First-principles data

Formula; Case; Theory; Remark; Result
surface reaction CH3Cl* → CH3* + Cl* on the Si-terminated IrSi(011) surface (axes b < a < c); -; optB88-vdW//rev-vdW-DF2; not checked against measurements; reaction energy (each species adsorbed separately) -1.98 eV
a-HfO2 slab with 6.7 surface OH per nm²; reaction ZrCp(NMe2)3 → Zr(C5H5)(NMe2)2* + NMe2* (ZrCp(NMe2)3 = (cyclopentadienyl)tris(dimethylamido)zirconium), 1.19 nm² cell; r²SCAN+rVV10; "not checked against measurements; one patch of a glass that a learned potential made"; reaction energy (from the separated reactants to the adsorbed products) -0.51 eV
bare Ru(0001); "reaction Ta(NMe2)5 → C10H29N5Ta* + H* (by C-H scission; Ta(NMe2)5 = pentakis(dimethylamido)tantalum) at a full inhibitor layer of acetylacetone (enol) (bound by Hacac → C5H7O2* + ½ H2; 2.5 per nm²), 1.57 nm² cell"; rev-vdW-DF2//r²SCAN+rVV10; "not checked against measurements; a product has no bond to the surface, and might desorb"; reaction energy (from the separated reactants to the adsorbed products) 0.07 eV
the reaction CH3NH2* → CH3NH* + H* on Al-terminated Al3Ta(110); -; RPBE//rev-vdW-DF2; not checked against measurements; reaction energy (each species adsorbed separately) -0.07 eV